DFT results

Within r2SCAN+rVV10, CdCl$_3$H [P2$_1$/m] is found to have an electron mass (along b) of 0.41 m_e, an electron mass (at 2° from [101]) of 0.42 m_e and an electron mass (at 17° from [10−1]) of 0.51 m_e.